Compound  Symmetry  Case  Method  Remark  Formation energy [eV/atom]
orthorhombic Al5NP4  Imm2  -  PBE+D3(BJ)  doubtful: it includes the strain energy of another functional's geometry  -0.66
cubic In4AsN3  P-43m  -  GGA-PBEsol  -  0.11
rhombohedral InAlSbBi  R3m  -  PBE+rVV10L  doubtful: it includes the strain energy of another functional's geometry  0.01
Cd5ZnO6  C2/m  -  r2SCAN+D3(BJ)  doubtful: it includes the strain energy of another functional's geometry  -1.30
monoclinic ordered Ta0.5Nb0.5C  C2/m  -  GGA-PBEsol  -  -0.67
monoclinic In2ScYN4  C2/m  -  MACE-MPA-0+D3(BJ) (machine-learned potential)  -  -0.91
trigonal GaCuSSe  P3m1  -  GGA-PBE  -  -0.40
monoclinic ordered Al0.25In0.25Ga0.5Sb  Pm  -  GGA-PBEsol  -  -0.08
monoclinic Ga2AlIn3P3As3  Cm  -  r2SCAN+D3(BJ)  doubtful: it includes the strain energy of another functional's geometry  -0.39
monoclinic ordered HfSnS1.5Se2.5  Pm  -  r2SCAN+D3(BJ)  -  -1.03
rhombohedral Bi2MnTe4  R-3m  two-dimensional (2D) nanosheet, 1 layer  optB88-vdW  -  -0.13
orthorhombic Sn3CdO4  Amm2  -  MACE-MPA-0 (machine-learned potential)  doubtful: it includes the strain energy of another functional's geometry  -1.28